Simulation summary

1. α-cristobalite SiO2(101) with 4.9 single silanols per nm², band of the bend of CH bonded to two C (the 5th highest in wavenumber of 8 such; one mode per cell) at the reacting site after the step O-H* + SiPh(OMe)3 → O-SiPh(OMe)2* + MeOH, 1.6 nm² cell: PBEsol (remark: such values missed their lab check in r2SCAN+rVV10; another conformer than in r2SCAN+rVV10; the product may have lower forms) band position (harmonic approximation) 906 cm⁻¹
2. hydroxylated monoclinic HfO2(001), with 7.6 bridging OH per nm², band of the Hf-O stretch of OH bonded to three Hf (mixed with the symmetric Hf-O stretch of OH bonded to two Hf; the higher in wavenumber of 2 such; one mode per cell) at the reacting site before the step O-H* + O-HfCl3* → (O)2HfCl2* + HCl (earlier: HfCl4 binds at O-H and loses Cl as HCl; one surface proton had also moved), 1.1 nm² cell: r²SCAN+rVV10 (remark: such values missed their lab check in r2SCAN+rVV10; less sure, as it couples to atoms that were held) band position (harmonic approximation) 509 cm⁻¹